Calculated properties

compound, system, theory, remark, transition state energy E_TS (referenced to the free gas and pristine glass) [eV], activation energy relative to the molecule's lowest-energy state next to the bond [eV]
glassy SiO2 of low density, "reaction Si-O + HF → Si-F + H-O of one molecule with one Si-O bond, one site picked for a low-lying product, d(Si–O) = 1.63 Å, ∠Si–O–Si = 160°, attacked Si bound to 4 O, leaving O to 2 Si", PBE0-D3(BJ) on r²SCAN+rVV10 geometries, "barely checked against measurements; the glass is a bond-switching model; probably about 0.2 eV too low, to judge by coupled cluster on molecules", 0.68, 1.06